Simulation summary

Formula	Symmetry	Case	Theory	Remark	Result	lab value
ordered SnS$_{0.75}$Se$_{1.25}$	Pm, No. 6	-	PET-OMAD-S+D3(BJ) (machine-learned potential)	without LO-TO splitting	ω$_{max}$(Γ) 299 cm^-1	-
manganese disulphide	Pa-3, No. 205	-	RPBE	-	density of states N(E) averaged over approximately E$_{F}$ ± 0.4 eV 0.484 states/eV per atom; degree of spin polarisation around E$_{F}$ -93.34 %; maximum spin magnetic moment on a single atom 1.129 μB	MnS2 (pyrite, Pa-3): ordered moment 5 μB (for Mn)
Li$_{3}$Cl$_{2}$I	I4/mmm, No. 139	-	r²SCAN	-	calculated E$_{g}$ 5.39 eV	-
Ge5C	P-62m	As substituting for C, 16.7% As	LDA	doubtful	density of states N(E) averaged over approximately E$_{F}$ ± 0.4 eV 0.125 states/eV per atom	-
B1 lead sulphide	-	In substitutional on Pb ($\mathrm{In_{Pb}}$), 6.25% In	LDA	doubtful	total spin moment per cell 0.000 μB; maximum spin magnetic moment on a single atom 0.000 μB	-
VBrCl	Cm, No. 8	neutral Cl antisite on the Br site ($\mathrm{Cl_{Br}}$), 36-atom cell	r2SCAN+D3(BJ)	-	total spin moment per cell 0.000 μB; maximum spin magnetic moment on a single atom 2.426 μB	-
1T-tantalum(IV) sulfide	-	free-standing 2D crystal, 5 layers	r²SCAN	-	density of states N(E) averaged over approximately E$_{F}$ ± 0.2 eV 0.515 states/eV per atom	-
wurtzite cadmium(II) sulfide (10-10) surface	P6$_{3}$mc, No. 186	14.3 Å film	GGA-PBEsol	-	EA 4.62 eV	CdS (P63mc): electron affinity 4.5 eV (n-type)